[GGA-PBEsol] AlFeLa2O6 [No. 123]: formation energy = -2.96 eV/atom
[PBE+D3(BJ)] I6PbTi [No. 146]: formation energy = -0.99 eV/atom
[MACE-MPA-0 (machine-learned potential)] Cs2La2OSb2 [No. 44]: formation energy = -1.11 eV/atom
[MACE-MPA-0+D3(BJ) (machine-learned potential)] ordered Ge0.5Sn0.5O2 [No. 65]: formation energy = -1.87 eV/atom